Simulation summary

Cd2Pb2SSe3 [Cm, No. 8]; MACE-MPA-0 (machine-learned potential); formation energy: -0.52 eV per atom
Pb3Y4Si5 [C2, No. 5]; r²SCAN; formation energy: -0.35 eV per atom
PdNi2InSb [P3m1]; vdW-DF-cx; formation energy: -0.14 eV per atom
Sn3ZrS6Te2 [P3m1, No. 156]; r2SCAN-L (remark: doubtful: it includes the strain energy of another functional's geometry); formation energy: -0.64 eV per atom
Hg4SSeTe2 [P1]; r²SCAN (remark: doubtful); formation energy: -0.19 eV per atom
NaNbS2 [P-6m2]; vdW-DF-cx; formation energy: -1.47 eV per atom
Sn3CoMn2 [Cmmm, No. 65]; GGA-PBEsol; formation energy: -0.07 eV per atom
Bi4Se3Te3 [R-3m, No. 166]; rev-vdW-DF2; formation energy: -0.30 eV per atom
MoRuAl [P-6m2]; MACE-MPA-0 (machine-learned potential); formation energy: -0.17 eV per atom
W2GaNaO8 [P-3m1, No. 164]; GGA-PBEsol; formation energy: -2.08 eV per atom
In12Ni3CuNb8 [R-3m, No. 166]; BEEF-vdW; formation energy: 0.18 eV per atom
V2ZrHfSe8 [P2/m, No. 10]; rev-vdW-DF2; formation energy: -0.98 eV per atom
Hf3Pb4O10 [I4/mmm, No. 139]; MACE-MPA-0 (machine-learned potential); formation energy: -2.51 eV per atom
NaIr2LiO6 [R3, No. 146]; MACE-MPA-0 (machine-learned potential); formation energy: -1.18 eV per atom
GaAlZn4O7 [P63/mmc, No. 194]; r²SCAN; formation energy: -2.00 eV per atom
NiAs-type TiTe; r²SCAN; formation energy: -0.69 eV per atom
V3WTi2C6 [C2/m]; r²SCAN; formation energy: -0.66 eV per atom
Pd3Si4 [R-3m]; MACE-MPA-0 (machine-learned potential); formation energy: -0.31 eV per atom
TlScK2Cl6 [R3, No. 146]; PET-MAD-S 1.6+D3(BJ) (machine-learned potential); formation energy: -2.20 eV per atom
Cs3Li3As2 [R-3m]; LDA (remark: doubtful: it includes the strain energy of another functional's geometry); formation energy: -0.52 eV per atom
Ga3Cu3SiSe8 [P-4, No. 81]; r²SCAN; formation energy: -0.56 eV per atom
Ni4LiSb2 [R-3m, No. 166]; HSE06; formation energy: -0.21 eV per atom
Ca2CdPt4Ge3 [P-4m2]; MS-B86bl; formation energy: -0.75 eV per atom
ScAgTe2 [I-42d, No. 122]; HSE06; formation energy: -0.84 eV per atom
Rh3YSi2 [P6/mmm, No. 191]; PET-OMat-S (machine-learned potential); formation energy: -1.02 eV per atom
SnFe2Si [P4/mmm, No. 123]; MACE-MPA-0 (machine-learned potential); formation energy: 0.00 eV per atom
C8H6BrN [P-1, No. 2]; rVV10; formation energy: -0.06 eV per atom
CdTlKSiS4 [I222, No. 23]; HSE06; formation energy: -0.84 eV per atom
NiPtCoMn3 [P4mm, No. 99]; LDA (remark: doubtful: it includes the strain energy of another functional's geometry); formation energy: 0.11 eV per atom
TeBr3 [Cm, No. 8]; rev-vdW-DF2; formation energy: -0.56 eV per atom
BeHg5S3Se3 [P3m1, No. 156]; HSE06 (remark: doubtful: it includes the strain energy of another functional's geometry); formation energy: -0.31 eV per atom
AlRu6Ti5 [Immm, No. 71]; HSE06; formation energy: -1.04 eV per atom